First-principles data

A neutral Ti interstitial in dititanium nitride [P-3m1] (27-atom simulation cell, N-rich chemical potentials) was studied in DFT-r2SCAN (remark: doubtful), where its formation energy E_f equals 7.10 eV.
The (0001) surface of Y2Pt6P [R-3m] (22.7 Å film) was studied in DFT-r2SCAN, where its work function equals 4.69 eV.
CaZnSn(001) [Pnma] (d_slab = 4.0 Å) was studied in DFT-r2SCAN, where its average distance from each atom to its closest neighbor equals 2.798 Å, its geometric slab thickness excluding atomic radii equals 2.919 Å and its shortest interatomic distance equals 2.674 Å.
HfPtNiIn [F-43m] was studied in MS-PBEl (remark: doubtful: it includes the strain energy of another functional's geometry), where its heat of formation equals -0.66 eV per atom.
A Cr-for-Fe substitution in FePd₃ [P6₃/mmc] (site fraction 1/6) was studied in DFT-r2SCAN, where its N(E) within ~0.4 eV of EF equals 0.802 states/eV per atom, its spin polarisation of the electronic states near the Fermi level equals -15.65 %, its net spin magnetic moment per cell equals 25.49 μB and its largest local magnetic moment (spin contribution) equals 3.580 μB.
Within DFT-HSE06, a neutral Hf-on-Ti antisite defect in Hf₂TiInN [P4/mmm] (supercell size: 30 atoms) is found to have a theoretical energy gap between occupied and unoccupied states of 0.000 eV.
Sc₄InSnC₂(11-20) [P-6m2] (d_slab = 6.6 Å) was studied in DFT-PBEsol, where its surface energy per unit area equals 1.51 J/m^2.
Fe₅Ni₄Ir₂Ga [P1] was studied in DFT-PBEsol, where its net magnetization equals 1.22 μ_B/atom.
A sheet of WMo4S4Se6 [Cm] (1 layer) was studied in HSE06+D3(BJ) (remark: doubtful), where its ionization potential (IP) equals 6.05 eV.
ZnGaAsS [R3m] was studied in DFT-PBEsol, where its volume equals 21.0 Å³/atom.
Within DFT-r2SCAN, Hf₃BSe₃(010) [P2₁/m] (d_slab = 7.1 Å) is found to have a N(E) within ~0.2 eV of EF of 0.210 states/eV per atom.
Within HSE03, silver metaborate [C2/c] is found to have a theoretical direct gap Eg,dir of 2.979 eV.
Experimentally, undoped MgTe (phase not stated) has a band gap of 3.49 eV. Within r²SCANh, a Se-for-Te substitution (site 1 of 3) in magnesium telluride [R3m] (site fraction 1/21) is found to have a theoretical maximum bandgap in the neighbourhood of the Fermi energy of 3.606 eV and a theoretical energy gap between occupied and unoccupied states of 3.606 eV.
Hf₆CuZn₅(001) [Immm] (d_slab = 13.8 Å) was studied in DFT-r2SCAN, where its surface energy per unit area equals 1.91 J/m^2.
Ru₄Co₃Au₂ [Fmm2] was studied in DFT (LDA) (remark: not the ground state), where its N(E) within ~0.4 eV of EF equals 1.301 states/eV per atom, its spin polarisation of the electronic states near the Fermi level equals -5.24 % and its largest local magnetic moment (spin contribution) equals 1.262 μB.
The (100) surface of Pb3Sn2Se2Te3 [C2/m] (12.8 Å film) was studied in DFT-HSE06 (remark: doubtful: it includes the strain energy of another functional's geometry), where its surface energy per unit area equals 0.32 J/m^2.
Pt substituting for Ge in MgGeAs2 [I-42d] (1 in 8) was studied in DFT-HSE06 (remark: doubtful), where its theoretical maximum bandgap in the neighbourhood of the Fermi energy equals 0.449 eV.
A (111) film of Mn₃Rh (t ≈ 8 Å, outermost Mn atoms replaced with Fe) was studied in optPBE-vdW (remark: doubtful), where its N(E) within ~0.2 eV of EF equals 1.294 states/eV per atom, its spin polarisation of the electronic states near the Fermi level equals -17.16 % and its largest local magnetic moment (spin contribution) equals 2.059 μB.
Within optPBE-vdW, a neutral missing Ca atom (next to 3 Ca, 1 La and 12 Ni) in Ca₃LaNi₈ [R3m] (36-atom cell, chemical potentials of the pure elements) (remark: doubtful: it includes the strain energy of another functional's geometry) is found to have a formation energy E_f of 0.66 eV.
Within DFT-PBEsol, a (10-10) film of beryllium nitride (t ≈ 7 Å, outermost Be atoms replaced with Mg) is found to have an ionization potential (IP) of 3.35 eV.
Within DFT-r2SCAN, silver tantalate(100) [P4/mbm] (d_slab = 8.3 Å) is found to have a theoretical energy gap of 2.21 eV.
Within LAK, In₄AlGaP₄Sb₂ [Cm] (remark: doubtful: it includes the strain energy of another functional's geometry) is found to have a heat of formation of -0.41 eV per atom.
The (001) surface of CsO4Br [I41/amd] (18.5 Å film) was studied in DFT-HSE06, where its theoretical energy gap equals 5.85 eV.
Within DFT-PBEsol, a neutral Ru vacancy in RuPtNi2Al4 [P4mm] (32-atom cell, from the pure elements) is found to have a formation energy E_f of 1.81 eV.